Calculated properties

Y2Pd3Al in P63/mmc
functional: DFT (r2SCAN)
interband ε2 (3 eV): 9.7
interband ε2 (5 eV): 6.9

Sc2CoCu in P4/mmm
functional: DFT (r2SCAN)
interband ε2 (0.5 eV): 52
interband ε2 (0.75 eV): 46
interband ε2 (1 eV): 18
interband ε2 (1.25 eV): 14
interband ε2 (1.5 eV): 11
interband ε2 (2 eV): 12

FeNi2Rh5 in I4/mmm
functional: DFT (r2SCAN)
interband ε2 (3 eV): 15
interband ε2 (5 eV): 5.1

YbFe2P2 in I4/mmm
functional: DFT (r2SCAN)
interband ε2 (0.5 eV): 48
interband ε2 (0.75 eV): 31
interband ε2 (1 eV): 24
interband ε2 (1.25 eV): 22
interband ε2 (1.5 eV): 17
interband ε2 (2 eV): 15

SrCu6Si2 in P4/mmm
functional: DFT (r2SCAN)
interband ε2 (3 eV): 9.1
interband ε2 (5 eV): 6.3

Nb6RuZn in I4/mmm
functional: DFT (r2SCAN)
interband ε2 (0.5 eV): 106
interband ε2 (0.75 eV): 89
interband ε2 (1 eV): 63
interband ε2 (1.25 eV): 42
interband ε2 (1.5 eV): 39
interband ε2 (2 eV): 29

WCrAl2 in P4mm
functional: DFT (r2SCAN)
interband ε2 (0.5 eV): 3.5
interband ε2 (0.75 eV): 3.4
interband ε2 (1 eV): 5.9
interband ε2 (1.25 eV): 10
interband ε2 (1.5 eV): 13
interband ε2 (2 eV): 15

Li2Pd in P6/mmm
functional: DFT (r2SCAN)
interband ε2 (0.5 eV): 3.7
interband ε2 (0.75 eV): 6.0
interband ε2 (1 eV): 8.8
interband ε2 (1.25 eV): 13
interband ε2 (1.5 eV): 13
interband ε2 (2 eV): 16

Sr2RhPtZn6 in Fm-3m
functional: DFT (r2SCAN)
interband ε2 (0.5 eV): 4.4
interband ε2 (0.75 eV): 3.3
interband ε2 (1 eV): 5.7
interband ε2 (1.25 eV): 7.1
interband ε2 (1.5 eV): 8.5
interband ε2 (2 eV): 8.8

La6Pd5Pt in Immm
functional: DFT (r2SCAN)
interband ε2 (0.5 eV): 19
interband ε2 (0.75 eV): 6.5
interband ε2 (1 eV): 4.7
interband ε2 (1.25 eV): 4.4
interband ε2 (1.5 eV): 9.0
interband ε2 (2 eV): 18

CuAu3In in Pmmn
functional: DFT (r2SCAN)
interband ε2 (0.5 eV): 155
interband ε2 (0.75 eV): 69
interband ε2 (1 eV): 36
interband ε2 (1.25 eV): 23
interband ε2 (1.5 eV): 13
interband ε2 (2 eV): 7.8

VWIrPt in Pmmm
functional: DFT (r2SCAN)
interband ε2 (0.5 eV): 36
interband ε2 (0.75 eV): 29
interband ε2 (1 eV): 26
interband ε2 (1.25 eV): 30
interband ε2 (1.5 eV): 31
interband ε2 (2 eV): 37

SrMgPd2Si2 in P-3m1
functional: DFT (r2SCAN)
interband ε2 (0.5 eV): 17
interband ε2 (0.75 eV): 36
interband ε2 (1 eV): 17
interband ε2 (1.25 eV): 13
interband ε2 (1.5 eV): 11
interband ε2 (2 eV): 9.9

ScMgAg2 in Fm-3m
functional: DFT (r2SCAN)
interband ε2 (0.5 eV): 94
interband ε2 (0.75 eV): 41
interband ε2 (1 eV): 18
interband ε2 (1.25 eV): 11
interband ε2 (1.5 eV): 6.8
interband ε2 (2 eV): 9.8

Zr4NbNi5Sn5 in R3m
functional: DFT (r2SCAN)
interband ε2 (3 eV): 23
interband ε2 (5 eV): 11

Ca2ZrPd9 in P4/mmm
functional: DFT (r2SCAN)
interband ε2 (0.5 eV): 52
interband ε2 (0.75 eV): 22
interband ε2 (1 eV): 14
interband ε2 (1.25 eV): 17
interband ε2 (1.5 eV): 16
interband ε2 (2 eV): 26